Simulation summary

compound & method & class margin from G₀W₀ quasiparticle energies [eV] \\
\hline
sulphotsumoite (Bi$_3$Te$_2$S) & G0W0 from HSE06 with spin-orbit coupling & 0.50 \\